According to rev-vdW-DF2, Ni(CH2CCH2)* on Si-terminated NiSi2(111) has a closest Ni(ads)–Si(surf) contact of 2.25 Å, a nearest-neighbour distance from adsorbate Ni to surface Ni of 2.59 Å, a closest C(ads)–Si(surf) contact of 1.90 Å, a largest Ni-C bond length inside the adsorbate of 2.15 Å, a largest C-H bond length inside the adsorbate of 1.11 Å and a longest carbon-carbon bond length in the adsorbate of 1.54 Å.